{"formula": "trigonal In3NSb2", "sg": "P3m1", "xc": "optB86b-vdW", "N(E) within ~0.2 eV of EF [states/eV per atom]": 0.252}
{"formula": "tetragonal CaMnBi2", "sg": "I-4m2", "case": "+1.5% axial strain in the [100] direction", "xc": "GGA-PBEsol", "remark": "doubtful", "N(E) within ~0.2 eV of EF [states/eV per atom]": 0.266}
{"formula": "trigonal MnRu2Co", "sg": "P3m1", "xc": "GGA-PBEsol", "N(E) within ~0.2 eV of EF [states/eV per atom]": 1.190, "Fermi velocity averaged over the Fermi surface [10⁵ m/s]": 3.271, "DOS spin polarization near EF [%]": 7.32}
{"formula": "tetragonal ordered Sn0.25Ge0.75", "sg": "P-4m2", "case": "-1% isotropic strain within the (110) plane", "xc": "GGA-PBEsol", "N(E) within ~0.2 eV of EF [states/eV per atom]": 0.052, "elastic strain energy [meV/atom]": 1.735, "mean biaxial stress (tension positive) [GPa]": -1.048}
{"formula": "cubic VTiSi", "sg": "F-43m", "xc": "GGA-PBEsol", "N(E) within ~0.2 eV of EF [states/eV per atom]": 1.090, "Fermi velocity averaged over the Fermi surface [10⁵ m/s]": 3.211, "DOS spin polarization near EF [%]": -29.56, "maximum local spin moment [Bohr magnetons]": 2.210, "Drude plasma energy ħω_p averaged over directions [eV]": 4.631, "directionally averaged resistivity–mean free path product [10⁻¹⁶ Ω m²]": 8.705}
{"formula": "orthorhombic AuAl", "sg": "Cmmm", "xc": "LDA", "N(E) within ~0.2 eV of EF [states/eV per atom]": 0.219, "Fermi velocity averaged over the Fermi surface [10⁵ m/s]": 12.72}
{"formula": "orthorhombic WVO4", "sg": "Cmmm", "case": "-1.2% axial strain in the [100] direction", "xc": "WC", "N(E) within ~0.2 eV of EF [states/eV per atom]": 0.504, "DOS spin polarization near EF [%]": 41.42, "maximum local spin moment [Bohr magnetons]": 1.501, "elastic strain energy [meV/atom]": 2.563, "applied uniaxial stress (σ > 0 for tension) [GPa]": -6.228}
{"formula": "hexagonal indium monoantimonide", "sg": "P-6m2", "xc": "GGA-PBE", "N(E) within ~0.2 eV of EF [states/eV per atom]": 0.506}
{"formula": "hexagonal ReNiP", "sg": "P-62m", "xc": "GGA-PBE", "N(E) within ~0.2 eV of EF [states/eV per atom]": 0.541}
{"formula": "orthorhombic titanium monosilicide", "sg": "Cmmm", "case": "uniaxial [001] strain of -3%, laterally clamped", "xc": "GGA-PBEsol", "N(E) within ~0.2 eV of EF [states/eV per atom]": 0.537, "elastic strain energy [meV/atom]": 12.02, "applied uniaxial stress (σ > 0 for tension) [GPa]": -9.007}
{"formula": "hexagonal ordered Cd0.5Zn0.5O", "sg": "P-6m2", "case": "lattice fixed to that of MgZnO2", "xc": "GGA-PBEsol", "N(E) within ~0.2 eV of EF [states/eV per atom]": 0.028}
{"formula": "monoclinic InBNSb", "sg": "Cm", "xc": "PBE+D3(BJ)", "N(E) within ~0.2 eV of EF [states/eV per atom]": 0.347, "Fermi velocity averaged over the Fermi surface [10⁵ m/s]": 6.553}
{"formula": "rhombohedral Fe2Pt", "sg": "R32", "case": "lattice fixed to that of Ru2Pt", "xc": "vdW-DF", "N(E) within ~0.2 eV of EF [states/eV per atom]": 1.272, "DOS spin polarization near EF [%]": -73.59, "maximum local spin moment [Bohr magnetons]": 2.881}
{"formula": "orthorhombic ordered Zr0.5Hf0.5Si", "sg": "Pmmm", "case": "lattice fixed to that of ZrTiSi2", "xc": "r²SCAN", "remark": "doubtful", "N(E) within ~0.2 eV of EF [states/eV per atom]": 0.353}
{"formula": "Cr3Si", "sg": "Pm-3n", "xc": "LDA", "N(E) within ~0.2 eV of EF [states/eV per atom]": 0.678}
{"formula": "La2TiGaS6", "sg": "Fm-3m", "xc": "rSCAN", "N(E) within ~0.2 eV of EF [states/eV per atom]": 0.541}
{"formula": "rhombohedral PbSnCTe", "sg": "R3m", "xc": "optB88-vdW", "remark": "doubtful", "N(E) within ~0.2 eV of EF [states/eV per atom]": 0.230}
{"formula": "cubic MoCo2", "sg": "Fd-3m", "case": "uniaxial [001] strain of +1.5%, laterally clamped", "xc": "LDA", "N(E) within ~0.2 eV of EF [states/eV per atom]": 1.840, "maximum local spin moment [Bohr magnetons]": 0.002}
{"formula": "orthorhombic Mn2Co3Pt3", "sg": "Pmm2", "case": "lattice fixed to that of Mn2Co3Ni3", "xc": "GGA-PBEsol", "N(E) within ~0.2 eV of EF [states/eV per atom]": 1.233, "DOS spin polarization near EF [%]": 50.59, "maximum local spin moment [Bohr magnetons]": 2.179}
{"formula": "orthorhombic CaAg", "sg": "Cmcm", "xc": "revTPSS", "N(E) within ~0.2 eV of EF [states/eV per atom]": 0.591}
{"formula": "monoclinic HfWMo2N4", "sg": "P2/m", "case": "+1% isotropic strain within the (100) plane", "xc": "GGA-PBE", "N(E) within ~0.2 eV of EF [states/eV per atom]": 0.450, "elastic strain energy [meV/atom]": 4.318, "mean biaxial stress (tension positive) [GPa]": 6.694}
{"formula": "NiSi2", "sg": "Fm-3m", "case": "+1% biaxial strain in the (110) plane", "xc": "GGA-PBEsol", "N(E) within ~0.2 eV of EF [states/eV per atom]": 0.301, "Fermi velocity averaged over the Fermi surface [10⁵ m/s]": 6.597, "elastic strain energy [meV/atom]": 1.889, "mean biaxial stress (tension positive) [GPa]": 2.365}
{"formula": "hexagonal Li4CuAsF3", "sg": "P6/mmm", "case": "+2.25% axial strain in the [0001] direction", "xc": "GGA-PBEsol", "N(E) within ~0.2 eV of EF [states/eV per atom]": 0.454}
{"formula": "rhombohedral Zn2Sn2C3", "sg": "R3m", "case": "lattice fixed to that of Cd2Sn2C3", "xc": "r²SCAN+rVV10", "N(E) within ~0.2 eV of EF [states/eV per atom]": 0.148}
{"formula": "trigonal RhCo", "sg": "P3m1", "case": "+2.4% isotropic strain within the (0001) plane", "xc": "GGA-PBE", "N(E) within ~0.2 eV of EF [states/eV per atom]": 1.370, "Fermi velocity averaged over the Fermi surface [10⁵ m/s]": 2.800, "DOS spin polarization near EF [%]": -11.30, "maximum local spin moment [Bohr magnetons]": 1.732}
{"formula": "hexagonal Co5Pd3", "sg": "P-6m2", "xc": "GGA-PBE", "N(E) within ~0.2 eV of EF [states/eV per atom]": 1.083, "DOS spin polarization near EF [%]": -57.42, "maximum local spin moment [Bohr magnetons]": 1.855}
{"formula": "cubic AgCuCoSn", "sg": "F-43m", "xc": "r²SCAN", "N(E) within ~0.2 eV of EF [states/eV per atom]": 0.306, "Fermi velocity averaged over the Fermi surface [10⁵ m/s]": 7.802, "DOS spin polarization near EF [%]": -18.95, "maximum local spin moment [Bohr magnetons]": 1.741}
{"formula": "PbGe2SnTe5", "sg": "P3m1", "case": "-1% biaxial strain in the (0001) plane", "xc": "revPBE", "remark": "doubtful", "N(E) within ~0.2 eV of EF [states/eV per atom]": 0.473}
{"formula": "cubic Li2MgPb", "sg": "Fm-3m", "case": "lattice fixed to that of Li2CdPb", "xc": "GGA-PBE", "N(E) within ~0.2 eV of EF [states/eV per atom]": 0.269, "Fermi velocity averaged over the Fermi surface [10⁵ m/s]": 8.388, "Drude plasma energy ħω_p averaged over directions [eV]": 5.038, "directionally averaged resistivity–mean free path product [10⁻¹⁶ Ω m²]": 17.62}
{"formula": "Hf2ZrCN2", "sg": "P-3m1", "xc": "GGA-PBE", "N(E) within ~0.2 eV of EF [states/eV per atom]": 0.278}
{"formula": "Ga4AsSb3", "sg": "Cmmm", "xc": "GGA-PBE", "N(E) within ~0.2 eV of EF [states/eV per atom]": 0.506}
{"formula": "orthorhombic VNbO4", "sg": "Cmmm", "xc": "LDA", "N(E) within ~0.2 eV of EF [states/eV per atom]": 0.587, "DOS spin polarization near EF [%]": 81.88, "maximum local spin moment [Bohr magnetons]": 1.463}